First-principles data

the reactant complex of the gas-phase protolysis TaI5 + PH3 → Ta(PH2)I4 + HI, singlet by ωB97X-D3(BJ) -> hydrogen–iodine distance for the bond that the reaction forms 3.26 angstrom, Mayer bond order (MBO) of the H–I bond created during the reaction 0.00